Simulation summary

## glassy Si$_2$N$_2$O, reaction Si-O + H2S → Si-SH + H-O of one molecule with one Si-O bond, at one 1.64 Å bond picked as typical, with the attacked Si bonded to 1 O and 3 N, and the leaving O to 2 Si at an angle of 114° to the bond
r²SCAN+rVV10 results
remark: a learned potential made the glass; other bonds change too
zero-point energy correction to the pre-reaction complex energy (relative to the free gas and the empty glass): 0.17 eV

## Si$_{27}$C$_{18}$O$_{45}$H$_{54}$ model of porous organosilicate glass (SiCOH) with two methyls for every three silicon atoms, reaction Si-CH3 + CH3OH → Si-OCH3 + CH4 of one molecule with one Si-CH3 bond, at one 1.85 Å bond picked for a low product, with the attacked Si bonded to 3 O and 1 C, and the leaving C to 3 H and 1 Si at angles of 111°, 111° and 112° to the bond
r²SCAN+rVV10 results
remark: the glass is a bond-switching model
zero-point energy correction to the pre-reaction complex energy (relative to the free gas and the empty glass): 0.04 eV
ZPE correction to the TS energy (relative to the gas-phase molecule and the empty glass): -0.06 eV
ΔZPE of reaction (free gas + empty glass → reacted glass + gas-phase by-product): -0.02 eV

## glassy GeSe$_2$, reaction Se-Se + HCl → Se-Cl + H-Se of one molecule with one Se-Se bond, at one 2.35 Å bond picked as typical, with the attacked Se bonded to 1 Se and 1 Ge, and the leaving Se to 1 Se and 1 Ge at an angle of 96° to the bond
r²SCAN+rVV10 results
remark: a learned potential made the glass
zero-point energy correction to the pre-reaction complex energy (relative to the free gas and the empty glass): 0.04 eV

## amorphous silicon oxyfluoride (SiOF) whose F atomic fraction is 7% (represented by Si$_{36}$F$_8$O$_{68}$), reaction Si-F + H2S → Si-SH + HF of one molecule with one Si-F bond, at one 1.58 Å bond picked as typical, with the attacked Si bonded to F at 1.58, O at 1.60, O at 1.60 and O at 1.62 Å, and the leaving F to 1 Si
r²SCAN+rVV10 results
remark: the glass is a bond-switching model
zero-point energy correction to the pre-reaction complex energy (relative to the free gas and the empty glass): 0.05 eV
ZPE correction to the TS energy (relative to the gas-phase molecule and the empty glass): -0.01 eV
ΔZPE of reaction (free gas + empty glass → reacted glass + gas-phase by-product): 0.03 eV

## silicon-rich a-SiN:H ([H] = 13 at.%, cell composition Si$_{52}$N$_{56}$H$_{16}$), reaction Si-Si + H2 → Si-H + H-Si of one molecule with one Si-Si bond, at one 2.37 Å bond picked as typical, with the attacked Si bonded to 1 H, 2 N and 1 Si, and the leaving Si to 2 N and 2 Si at angles of 105°, 115° and 124° to the bond
r²SCAN+rVV10 results
remark: the glass is a bond-switching model
zero-point energy correction to the pre-reaction complex energy (relative to the free gas and the empty glass): 0.20 eV
zero-point energy correction to the reaction energy (relative to the free gas and the empty glass): 0.24 eV

## amorphous GeO2, reaction Ge-O + HCl → Ge-Cl + H-O of one molecule with one Ge-O bond, at one 1.75 Å bond picked for a low transition state, with the attacked Ge bonded to 4 O, and the leaving O to 2 Ge at an angle of 128° to the bond
r²SCAN+rVV10 results
remark: a learned potential made the glass
zero-point energy correction to the pre-reaction complex energy (relative to the free gas and the empty glass): 0.05 eV
zero-point energy correction to the reaction energy (relative to the free gas and the empty glass): 0.12 eV

## amorphous SiO2 of ordinary density, built by bond switching, reaction Si-O + HBr → Si-Br + H-O of one molecule with one Si-O bond, at one 1.63 Å bond picked for a low product, with the attacked Si bonded to 4 O, and the leaving O to 2 Si at an angle of 133° to the bond
r²SCAN+rVV10 results
remark: the glass is a bond-switching model
zero-point energy correction to the pre-reaction complex energy (relative to the free gas and the empty glass): 0.04 eV
zero-point energy correction to the reaction energy (relative to the free gas and the empty glass): 0.13 eV

## amorphous Zr2Al2O7, reaction Zr-O + H2 → Zr-H + H-O of one molecule with one Zr-O bond, at one 2.23 Å bond picked for a low transition state, with the attacked Zr bonded to 7 O, and the leaving O to 3 Zr at angles of 87° and 146° to the bond
r²SCAN+rVV10 results
remark: a learned potential made the glass; other bonds change too
zero-point energy correction to the pre-reaction complex energy (relative to the free gas and the empty glass): 0.20 eV
ZPE correction to the TS energy (relative to the gas-phase molecule and the empty glass): 0.13 eV
zero-point energy correction to the reaction energy (relative to the free gas and the empty glass): 0.24 eV